| compound | symmetry | method | result |
|---|---|---|---|
| hexagonal PtCs₂ | P6₃/mmc, no. 194 | r²SCAN+rVV10 | volume 36 Å³/atom |
| Li6Cd5Se6S2 | P-4m2 | r2SCAN | net magnetic moment μ 0.0 Bohr magnetons per atom |